DFT results

When rhombohedral Ag-Zn-Ga compound Ag8ZnGa6 (R-3) is calculated with r2SCAN, the resistivity–mean free path product along the worst axis is 21.2 ×10⁻¹⁶ Ω m².

We ran r2SCAN on CaCu5 (P6/mmm) and found that its resistivity–mean free path product along the worst axis is 12.6 ×10⁻¹⁶ Ω m².

We ran r2SCAN on orthorhombic Mg-Ag-Zn compound MgAg3Zn2 (Cmmm) and found that its resistivity–mean free path product along the worst axis is 12.3 ×10⁻¹⁶ Ω m².

We ran r2SCAN on orthorhombic Ru-Cu-Zn compound RuCu4Zn5 (Pmmm) and found that its resistivity–mean free path product along the worst axis is 20.6 ×10⁻¹⁶ Ω m².

When RhCu2Sn4 (R-3m) is calculated with r2SCAN, the resistivity–mean free path product along the worst axis is 17.0 ×10⁻¹⁶ Ω m².

When hexagonal La-Au-Al compound La2Au12Al7 (P-6) is calculated with r2SCAN, the resistivity–mean free path product along the worst axis is 28.0 ×10⁻¹⁶ Ω m².

We ran r2SCAN on tetragonal Pd-Au-Zn compound Pd2AuZn3 (P4/mmm) and found that its resistivity–mean free path product along the worst axis is 10.9 ×10⁻¹⁶ Ω m².

We ran r2SCAN on orthorhombic Fe-Pt-Cu compound Fe2Pt3Cu2 (Cmmm) and found that its resistivity–mean free path product along the worst axis is 17.8 ×10⁻¹⁶ Ω m² and its degree of spin polarization of the current is 34 %.

When hexagonal La-Cu-Al compound La2Cu3Al (P6_3/mmc) is calculated with r2SCAN, the resistivity–mean free path product along the worst axis is 21.4 ×10⁻¹⁶ Ω m².

When monoclinic Pd5Ge2 (palladium germanide) (C2/c) is calculated with r2SCAN, the resistivity–mean free path product along the worst axis is 30.2 ×10⁻¹⁶ Ω m².

We ran r2SCAN on tetragonal SrMg4Si2 (strontium magnesium silicide) (P4_2/mnm) and found that its resistivity–mean free path product along the worst axis is 31.7 ×10⁻¹⁶ Ω m².

We ran r2SCAN on orthorhombic Ba-Au-In-Ga compound BaAuInGa2 (Imm2) and found that its resistivity–mean free path product along the worst axis is 22.3 ×10⁻¹⁶ Ω m².